Ba3 Ir2 O9 (space group R3̄c)
functional: r²SCAN
Ba root mean square displacement (1D RMSD) at 298 K: 0.097 angstrom
Ir root mean square displacement (1D RMSD) at 298 K: 0.076 angstrom
O root mean square displacement (1D RMSD) at 298 K: 0.100 angstrom

F1 O1 Y1 (space group P2₁/c)
functional: r²SCAN
Y root mean square displacement (1D RMSD) at 298 K: 0.063 angstrom
O root mean square displacement (1D RMSD) at 298 K: 0.074 angstrom
F root mean square displacement (1D RMSD) at 298 K: 0.113 angstrom

Ir1 K2 O7 Sm2 (space group R3̄c)
functional: r²SCAN
K root mean square displacement (1D RMSD) at 298 K: 0.112 angstrom
Sm root mean square displacement (1D RMSD) at 298 K: 0.076 angstrom
Ir root mean square displacement (1D RMSD) at 298 K: 0.065 angstrom
O root mean square displacement (1D RMSD) at 298 K: 0.098 angstrom

Sr2Cu(AsO4)2 (space group C2/m)
functional: r²SCAN
Sr root mean square displacement (1D RMSD) at 298 K: 0.101 angstrom
Cu root mean square displacement (1D RMSD) at 298 K: 0.088 angstrom
As root mean square displacement (1D RMSD) at 298 K: 0.086 angstrom
O root mean square displacement (1D RMSD) at 298 K: 0.117 angstrom

Ca5 Ge2 P6 (space group Pbam)
functional: r²SCAN
Ca root mean square displacement (1D RMSD) at 298 K: 0.098 angstrom
Ge root mean square displacement (1D RMSD) at 298 K: 0.085 angstrom
P root mean square displacement (1D RMSD) at 298 K: 0.090 angstrom

Fe1 Ga2 S4 (space group I4̄2m)
functional: r²SCAN
Fe root mean square displacement (1D RMSD) at 298 K: 0.101 angstrom
Ga root mean square displacement (1D RMSD) at 298 K: 0.094 angstrom
S root mean square displacement (1D RMSD) at 298 K: 0.097 angstrom

V2O3 (space group C2/c)
functional: r2SCAN+U
V root mean square displacement (1D RMSD) at 298 K: 0.058 angstrom
O root mean square displacement (1D RMSD) at 298 K: 0.068 angstrom

Bi2(SO4)3 (space group C2/c)
functional: r²SCAN
Bi root mean square displacement (1D RMSD) at 298 K: 0.100 angstrom
S root mean square displacement (1D RMSD) at 298 K: 0.095 angstrom
O root mean square displacement (1D RMSD) at 298 K: 0.129 angstrom

Cl1 Dy1 S1 (space group P2₁/c)
functional: r²SCAN
Dy root mean square displacement (1D RMSD) at 298 K: 0.085 angstrom
S root mean square displacement (1D RMSD) at 298 K: 0.091 angstrom
Cl root mean square displacement (1D RMSD) at 298 K: 0.128 angstrom

G-phase Hf₆Ni₁₆Si₇
functional: r²SCAN
Hf root mean square displacement (1D RMSD) at 298 K: 0.059 angstrom
Ni root mean square displacement (1D RMSD) at 298 K: 0.064 angstrom
Si root mean square displacement (1D RMSD) at 298 K: 0.064 angstrom

As4 Cd2 Si1 Sn1 (space group I4̄2m)
functional: r2SCAN+rVV10
Cd root mean square displacement (1D RMSD) at 298 K: 0.132 angstrom
Sn root mean square displacement (1D RMSD) at 298 K: 0.104 angstrom
Si root mean square displacement (1D RMSD) at 298 K: 0.096 angstrom
As root mean square displacement (1D RMSD) at 298 K: 0.107 angstrom

N1 Nb4 Ni2 (space group Fd3̄m)
functional: r²SCAN
Nb root mean square displacement (1D RMSD) at 298 K: 0.059 angstrom
Ni root mean square displacement (1D RMSD) at 298 K: 0.070 angstrom
N root mean square displacement (1D RMSD) at 298 K: 0.062 angstrom

Ge1 In1 Nb1 O6 (space group P4₂nm)
functional: r²SCAN
In root mean square displacement (1D RMSD) at 298 K: 0.064 angstrom
Ge root mean square displacement (1D RMSD) at 298 K: 0.058 angstrom
Nb root mean square displacement (1D RMSD) at 298 K: 0.057 angstrom
O root mean square displacement (1D RMSD) at 298 K: 0.073 angstrom

Hf4 O24 P6 Sr1 (space group R3̄)
functional: r²SCAN
Sr root mean square displacement (1D RMSD) at 298 K: 0.175 angstrom
Hf root mean square displacement (1D RMSD) at 298 K: 0.068 angstrom
P root mean square displacement (1D RMSD) at 298 K: 0.074 angstrom
O root mean square displacement (1D RMSD) at 298 K: 0.115 angstrom

As2 Ba1 Sr1 (space group P6̄2m)
functional: r2SCAN+rVV10
Ba root mean square displacement (1D RMSD) at 298 K: 0.101 angstrom
Sr root mean square displacement (1D RMSD) at 298 K: 0.102 angstrom
As root mean square displacement (1D RMSD) at 298 K: 0.106 angstrom

Y4CoCr3O12 (space group P-1)
functional: r2SCAN+U
Y root mean square displacement (1D RMSD) at 298 K: 0.063 angstrom
Co root mean square displacement (1D RMSD) at 298 K: 0.051 angstrom
Cr root mean square displacement (1D RMSD) at 298 K: 0.053 angstrom
O root mean square displacement (1D RMSD) at 298 K: 0.070 angstrom

LaMgCuP2 (space group P3m1)
functional: r²SCAN
La root mean square displacement (1D RMSD) at 298 K: 0.077 angstrom
Mg root mean square displacement (1D RMSD) at 298 K: 0.092 angstrom
Cu root mean square displacement (1D RMSD) at 298 K: 0.121 angstrom
P root mean square displacement (1D RMSD) at 298 K: 0.081 angstrom

SrMo2O2(P2O7)2 (space group P21/c)
functional: r2SCAN+U
Sr root mean square displacement (1D RMSD) at 298 K: 0.099 angstrom
Mo root mean square displacement (1D RMSD) at 298 K: 0.068 angstrom
P root mean square displacement (1D RMSD) at 298 K: 0.075 angstrom
O root mean square displacement (1D RMSD) at 298 K: 0.104 angstrom

Ti4O5 (space group I4/m)
functional: r2SCAN+U
Ti root mean square displacement (1D RMSD) at 298 K: 0.061 angstrom
O root mean square displacement (1D RMSD) at 298 K: 0.069 angstrom

Ag3VSe4 (space group P-43m)
functional: r2SCAN+rVV10
Ag root mean square displacement (1D RMSD) at 298 K: 0.200 angstrom
V root mean square displacement (1D RMSD) at 298 K: 0.126 angstrom
Se root mean square displacement (1D RMSD) at 298 K: 0.164 angstrom

Cr2 Se3 (space group P3̄1c)
functional: r²SCAN
Cr root mean square displacement (1D RMSD) at 298 K: 0.079 angstrom
Se root mean square displacement (1D RMSD) at 298 K: 0.083 angstrom

Cs2 O2 Se2 U1 (space group C2/m)
functional: r2SCAN+rVV10
Cs root mean square displacement (1D RMSD) at 298 K: 0.138 angstrom
U root mean square displacement (1D RMSD) at 298 K: 0.100 angstrom
O root mean square displacement (1D RMSD) at 298 K: 0.132 angstrom
Se root mean square displacement (1D RMSD) at 298 K: 0.124 angstrom

Ca1 O3 Ti1 (space group P2₁/c)
functional: r²SCAN
Ca root mean square displacement (1D RMSD) at 298 K: 0.088 angstrom
Ti root mean square displacement (1D RMSD) at 298 K: 0.069 angstrom
O root mean square displacement (1D RMSD) at 298 K: 0.090 angstrom

MnHfSe4 (space group P2/m)
functional: r2SCAN+rVV10
Mn root mean square displacement (1D RMSD) at 298 K: 0.092 angstrom
Hf root mean square displacement (1D RMSD) at 298 K: 0.106 angstrom
Se root mean square displacement (1D RMSD) at 298 K: 0.097 angstrom

CsCl-type MgRh (space group Pm-3m)
functional: r²SCAN
Mg root mean square displacement (1D RMSD) at 298 K: 0.084 angstrom
Rh root mean square displacement (1D RMSD) at 298 K: 0.081 angstrom

La2HfSe5 (space group Pnma)
functional: r²SCAN
La root mean square displacement (1D RMSD) at 298 K: 0.091 angstrom
Hf root mean square displacement (1D RMSD) at 298 K: 0.083 angstrom
Se root mean square displacement (1D RMSD) at 298 K: 0.091 angstrom

W2C (space group P-31m)
functional: r²SCAN
W root mean square displacement (1D RMSD) at 298 K: 0.056 angstrom
C root mean square displacement (1D RMSD) at 298 K: 0.060 angstrom

Cl6 Na1 Rb2 Rh1 (space group P3̄m1)
functional: r2SCAN+rVV10
Rb root mean square displacement (1D RMSD) at 298 K: 0.180 angstrom
Na root mean square displacement (1D RMSD) at 298 K: 0.166 angstrom
Rh root mean square displacement (1D RMSD) at 298 K: 0.130 angstrom
Cl root mean square displacement (1D RMSD) at 298 K: 0.158 angstrom

cubic perovskite RbUO₃
functional: r2SCAN+U
Rb root mean square displacement (1D RMSD) at 298 K: 0.095 angstrom
U root mean square displacement (1D RMSD) at 298 K: 0.051 angstrom
O root mean square displacement (1D RMSD) at 298 K: 0.096 angstrom

Ca3Si9B36C (space group R3m)
functional: r²SCAN
Ca root mean square displacement (1D RMSD) at 298 K: 0.074 angstrom
Si root mean square displacement (1D RMSD) at 298 K: 0.058 angstrom
B root mean square displacement (1D RMSD) at 298 K: 0.059 angstrom
C root mean square displacement (1D RMSD) at 298 K: 0.054 angstrom

Au3 Er3 Sb4 (space group I4̄3d)
functional: r²SCAN
Er root mean square displacement (1D RMSD) at 298 K: 0.095 angstrom
Au root mean square displacement (1D RMSD) at 298 K: 0.095 angstrom
Sb root mean square displacement (1D RMSD) at 298 K: 0.084 angstrom

Ga2V2O7 (space group C2/c)
functional: r2SCAN+U
Ga root mean square displacement (1D RMSD) at 298 K: 0.080 angstrom
V root mean square displacement (1D RMSD) at 298 K: 0.079 angstrom
O root mean square displacement (1D RMSD) at 298 K: 0.103 angstrom